| compound | case | functional | remark | Fermi level, counted upwards from the conduction band minimum, at which the ion takes two electrons and parts into a neutral O vacancy and a distant ion (charge +1) [eV] |
|---|---|---|---|---|
| single F-for-O substitution in amorphous-phase InGaZnO<sub>4</sub> | substituting an O whose pristine bonds were Ga 1.92 Å, Zn 2.00 Å, Ga 2.11 Å, In 2.25 Å | HISS | a learned potential made the glass; not checked against measurements; one site in one model | 0.59 |